## GaSb [F-43m], Si_Sb substitutional defect at a 90° Shockley partial with Sb core, Burgers vector 1/6⟨112⟩, line along ⟨110⟩, glide plane (111), core structure: glide set, with the double-period reconstruction, one defect per 17.3 Å of line
HSE06 on r2SCAN geometries results
remark: the same calculation in r2SCAN missed its lab check in Si; includes the potential of a charged line, which depends on the cell; an electronic state is unsure
E_b to the dislocation (E_b > 0 attractive), E_F − E_VBM = 0.1 eV: 0.43 eV
E_b to the dislocation (E_b > 0 attractive), E_F − E_VBM = 0.58 eV: 0.43 eV

## ZnS [F-43m], P substituting for S at the Zn core of a 30° Shockley partial, Burgers vector 1/6⟨112⟩, line along ⟨110⟩, glide plane (111), core structure: glide set, unreconstructed, one defect per 15.2 Å of line
HSE06 on r2SCAN geometries results
remark: the same calculation in r2SCAN missed its lab check in Si; includes the potential of a charged line, which depends on the cell
E_b to the dislocation (E_b > 0 attractive), E_F − E_VBM = 1.05 eV: 0.88 eV
E_b to the dislocation (E_b > 0 attractive), E_F − E_VBM = 2.42 eV: 0.88 eV

## Si [Fd-3m], Mo interstitial at the vacancy-type Frank partial, Burgers vector 1/3⟨111⟩, line along ⟨110⟩, fault plane (111), core structure: 5/7 ring, with every atom fourfold, one defect per 15.4 Å of line
HSE06 on r2SCAN geometries results
remark: the same calculation in r2SCAN missed its lab check
binding energy to the dislocation in charge state 0 (positive = attractive): 1.14 eV
binding energy to the dislocation in charge state +1 (positive = attractive): 1.24 eV

## AlN [P6_3mc], substitutional C on the Al site at a pure-screw threading dislocation (b = c), b = [0001], line direction [0001], lowest-energy core found, one defect every 10.0 Å along the line
r²SCAN results
remark: this method missed its lab check in Si
binding energy to the dislocation in charge state +1 (positive = attractive): 5.72 eV
binding energy to the dislocation in charge state 0 (positive = attractive): 6.21 eV
binding energy to the dislocation in charge state -1 (positive = attractive): 7.03 eV

## GaN [P63mc], interstitial Cu at the threading screw (c-type) dislocation, Burgers vector [0001], line along [0001], lowest core structure found, one defect per 10.4 Å of line
HSE06 on r2SCAN geometries results
remark: the same calculation in r2SCAN missed its lab check in Si
binding energy to the dislocation in charge state +1 (positive = attractive): 3.18 eV

## C [Fd-3m], Si substituting for C at an undissociated 60° dislocation, Burgers vector 1/2⟨110⟩, line along ⟨110⟩, glide plane (111), core structure: glide set, with a 5/7 ring and its core atoms paired along the line, one defect per 10.1 Å of line
dielectric-dependent r2SCAN hybrid on r2SCAN geometries results
remark: the same calculation in r2SCAN missed its lab check in Si
binding energy to the dislocation in charge state 0 (positive = attractive): 4.10 eV

## SiC [P63mc], Sn on Si's site at the Si core of the basal 90° Shockley partial, 4H polytype, Burgers vector 1/3⟨1-100⟩, line along ⟨11-20⟩, glide plane (0001), core structure: glide set, with the single-period reconstruction, one defect per 12.3 Å of line
HSE06 on r2SCAN geometries results
remark: the same calculation in r2SCAN missed its lab check in Si
binding energy to the dislocation in charge state 0 (positive = attractive): 0.79 eV

## AlAs [F-43m], Si_As substitutional defect at a 90° Shockley partial with As core, Burgers vector 1/6⟨112⟩, line along ⟨110⟩, glide plane (111), core structure: glide set, with the double-period reconstruction, one defect per 16.1 Å of line
dielectric-dependent r2SCAN hybrid on r2SCAN geometries results
remark: the same calculation in r2SCAN missed its lab check in Si; includes the potential of a charged line, which depends on the cell
binding energy to the dislocation in charge state -1 (positive = attractive): 1.32 eV

## InP [F-43m], Ga substituting for P at the In core of a 30° Shockley partial, Burgers vector 1/6⟨112⟩, line along ⟨110⟩, glide plane (111), core structure: glide set, with its core atoms paired along the line, one defect per 16.7 Å of line
r²SCAN results
remark: this method missed its lab check in Si
E_b to the dislocation (E_b > 0 attractive), E_F − E_VBM = 0.56 eV: 1.29 eV
E_b to the dislocation (E_b > 0 attractive), E_F − E_VBM = 1.01 eV: 0.70 eV

## W [Im-3m], He occupying an interstitial site at a ⟨100⟩ dislocation of edge character, b = ⟨100⟩, line direction ⟨011⟩, slip plane (011), defect spacing of 8.9 Å along the line
GGA-PBEsol results
remark: the same calculation in r2SCAN missed its lab check
binding energy to the dislocation (positive = attractive): 3.79 eV

## BAs [F-43m], O_As substitutional defect at a 30° Shockley partial with As core, Burgers vector 1/6⟨112⟩, line along ⟨110⟩, glide plane (111), core structure: glide set, with its core atoms paired along the line, one defect per 13.5 Å of line
r²SCAN results
remark: this method missed its lab check in Si; the clean dislocation would itself be charged; includes the potential of a charged line, which depends on the cell
segregation energy from the bulk (charge state 0) to the dislocation core (charge state -1), Fermi level at mid-gap, sign chosen so that positive means attraction: 2.65 eV

## GaP [F-43m], substitutional In on the Ga site at the P core of the Lomer edge dislocation, Burgers vector 1/2⟨110⟩, line along ⟨110⟩, glide plane (001), core structure: 5/7 ring, one defect per 15.4 Å of line
r²SCAN results
remark: this method missed its lab check in Si; the crystal between the cell's cores is strongly sheared
binding energy to the dislocation in charge state 0 (positive = attractive): 0.66 eV